Calculated properties

With GGA-PBEsol, we obtain for Mo_n (n = 2) on an α-cristobalite SiO2(101) slab with 4.9 surface Si-H bonds per nm² (lowest-energy structure found, unreacted with the surface) (remark: the same calculation in r2SCAN+rVV10 missed its lab check; rests on an intact structure that is metastable against reacting with the surface) an Eb = [n E_adatom/slab − E_cluster/slab − (n − 1) E_slab]/n of 2.36 eV, an E_detach (one atom to an isolated adatom) of 4.73 eV, a formation energy per atom relative to the bulk metal of 4.63 eV and an average binding energy per atom of the supported cluster, free-atom reference (positive = bound) of 2.49 eV.